Calculated properties

transition-state theory on HSE06-D3(BJ)//r²SCAN+rVV10 run on dried amorphous SiO2, with strained, exposed Si and 1.4 free OH per nm², tricarbonyl(trimethylenemethane)ruthenium adsorbed on a full inhibitor layer of aniline (bound by aniline → C6H6N* + H*; 1.4 per nm²), less one molecule per cell,, 1.45 nm² cell (remark: not checked against measurements; one patch of a glass that a learned potential made; the slab has a lower form; with estimated vibrations) finished: Arrhenius Ea for molecular desorption at 250 °C = 0.62 eV, log10 of the first-order rate constant for molecular desorption in s⁻¹ at 150 °C = 10.2, log10 of the first-order rate constant for molecular desorption in s⁻¹ at 250 °C = 11.6, log10 of the first-order rate constant for molecular desorption in s⁻¹ at 350 °C = 12.5
ωB97M(2) with measured sublimation enthalpies and rev-vdW-DF2's formation energy of the solid run on reaction ScCp3(g) + 3 Al(CH3CH(CH2)CH3)3(g) → Al3Sc(s) + 3 CpH(g) + 3 CH3CH(CH3)CH3(g) + 6 CH3C(CH2)CH3(g) (remark: the same calculation in ωB97M-V missed its lab check) finished: ΔrH(298 K) = 3.91 eV
a collision-limit estimate on r²SCAN-D4//PBE0-D3(BJ) run on gas-phase reaction BeMe2 → BeMe + Me (remark: not checked against measurements) finished: upper bound on log10(k∞/s⁻¹) at 200 °C = -22.3, upper bound on log10(k∞/s⁻¹) at 300 °C = -15.3, upper bound on log10(k∞/s⁻¹) at 400 °C = -10.4
ωB97M-V/C-PCM//B3LYP-D4 with no outer waters and a literature proton hydration energy run on conversion of aqueous [Bi(H2O2)(OH)(H2O)4]²⁺ to [Bi(HO2)(OH)(H2O)3]⁺ and H⁺ accompanied by loss of one H2O, ligand, in any protonation state: peroxide (remark: the same calculation in ωB97M-V/SMD missed its lab check) finished: −log₁₀ Ka (T = 25 °C) = -8.9
RPBE//rev-vdW-DF2 run on cyclo-C(CO)CHCHCHCH adsorption structure on Rh(211) (remark: the same calculation in rev-vdW-DF2 missed its lab check on binding energies) finished: Gibbs adsorption energy within the harmonic approximation at 200 °C and 10 Pa = -0.54 eV, Gibbs adsorption energy within the harmonic approximation at 300 °C and 10 Pa = -0.23 eV, Gibbs adsorption energy within the harmonic approximation at 400 °C and 10 Pa = 0.08 eV
r²SCAN-D4//ωB97X-D3(BJ) run on gas-phase ion-pair formation e⁻ + ZrCl(NMe2) → Zr(NMe2)⁺ (rearranged) + Cl⁻ + e⁻ (remark: not checked against measurements; a ground state's spin is unsure) finished: thermochemical onset at 0 K = 7.42 eV
PBEsol on r²SCAN geometries run on ZnTe [F-43m], coherent twin boundary on (111), a rotation twin finished: −eΔφ across the fault, going toward the cation face (φ = electrostatic potential) = -0.011 eV
r²SCAN+rVV10 run on clean Co(0001) surface, reaction Hf(NMe2)4 → Hf(NMe2)3* + NMe2* (Hf(NMe2)4 = tetrakis(dimethylamido)hafnium) at a full inhibitor layer of aniline (bound by aniline → C6H6N* + ½ H2; 2.0 per nm²), 1.47 nm² surface unit cell (remark: the inhibitors move aside, over an unknown barrier) finished: Hf–N distance between the reacting atoms in the transition state = 2.44 angstrom, N–Co distance between the reacting atoms in the transition state = 2.60 angstrom